{"formula": "ZrSi3C4", "sg": "P3m1", "xc": "PBE", "formation energy from the elements [eV atom⁻¹]": -0.09}
{"formula": "triclinic Ca2Ag(PO4)2", "sg": "P-1", "xc": "r²SCAN", "formation energy from the elements [eV atom⁻¹]": -2.55}
{"formula": "tetragonal LiMgPS4", "sg": "I-4", "xc": "PBE", "formation energy from the elements [eV atom⁻¹]": -0.85}
{"formula": "RbBaFe4P4", "sg": "P4/mmm", "xc": "r²SCAN", "formation energy from the elements [eV atom⁻¹]": -0.63}